Calculated properties

| compound | symmetry | system | method | MLIP-BTE average phonon linewidth normalized by frequency at 300 K with mass substitution on one element [%] |
|---|---|---|---|---|
| KCuCdTe2 | #62 | temperature: 300, mass of: K, mass: 204.4 | Boltzmann equation in PET-MAD, on a structure that the potential relaxed and DFT didn't, with K's mass set to 204.4 | 19.2 |